Calculations on the (010) surface of monoclinic Co2VTiSi2 (P21/m) (5.4 Å thick film) with MACE-MPA-0 (machine-learned potential) yield a surface energy of 2.59 J/m2.
With GGA-PBE, we obtain for the (010) surface of monoclinic Nb2AsP (Pc) (14.3 Å thick film) (remark: doubtful: it includes the strain energy of another functional's geometry) a surface energy of 1.82 J/m2.